| Formula | System | Functional | Remark | Result |
|---|---|---|---|---|
| single free layer of graphene | one impact of a neutral 25 eV Ar atom, incident along the normal, aimed at a point 0.1 Å from the highest C atom, on a line that passes 0.10 Å from C at the top and 1.36 Å from C at the top, slab at 0 K, depths below the host's highest atom, negative above it | r2SCAN molecular dynamics | one trajectory, not a mean | E_kin,slab(t = 1.2 fs) 0.00 eV; E_kin,slab(t = 7.1 fs) 0.00 eV; E_kin,slab(t = 13.1 fs) 0.07 eV; E_kin,slab(t = 19.8 fs) 1.47 eV; E_kin,slab(t = 23.1 fs) 3.59 eV; E_kin,slab(t = 33.3 fs) 9.91 eV |
| rearranged form of amorphous Si3N4 with F and NH | one impact of a neutral 5 eV H atom, incident along the normal, on a line that passes 1.77 Å from H 0.7 Å above the top and 1.30 Å from N at the top, slab at 0 K, depths below the host's highest atom, negative above it | r2SCAN molecular dynamics | one trajectory, not a mean; a learned potential made the glass | E_kin,slab(t = 0.3 fs) 0.00 eV; E_kin,slab(t = 2.3 fs) 0.00 eV; E_kin,slab(t = 4.4 fs) 0.00 eV; E_kin,slab(t = 6.4 fs) 0.00 eV; E_kin,slab(t = 8.7 fs) 0.02 eV; E_kin,slab(t = 11.4 fs) 0.09 eV |
| unsupported ML h-BN | one impact of a neutral 35 eV Ar atom, perpendicular impact aimed 0.71 Å off a top B and 0.73 Å off a top N, slab held at 0 K, depths counted downward from the highest host atom, negative above it | r2SCAN molecular dynamics | one trajectory, not a mean | E_kin,slab(t = 1 fs) 0.00 eV; E_kin,slab(t = 6 fs) 0.00 eV; E_kin,slab(t = 11 fs) 0.04 eV; E_kin,slab(t = 16.4 fs) 1.28 eV; E_kin,slab(t = 21.9 fs) 9.64 eV; E_kin,slab(t = 25.6 fs) 17.32 eV |
| initially bare TiN(100), after adding 8.4 O per nm² | one impact of a neutral 25 eV Ar atom, normally incident, aimed 1.91 Å from O at height 0.2 Å and 0.89 Å from N at depth 2.0 Å, substrate temperature 0 K, depths relative to the highest substrate atom, negative above it | r2SCAN molecular dynamics | one trajectory, not a mean | E_kin,slab(t = 1.2 fs) 0.00 eV; E_kin,slab(t = 7.1 fs) 0.00 eV; E_kin,slab(t = 13 fs) 0.01 eV; E_kin,slab(t = 19 fs) 0.13 eV; E_kin,slab(t = 25 fs) 0.51 eV; E_kin,slab(t = 31.2 fs) 0.87 eV |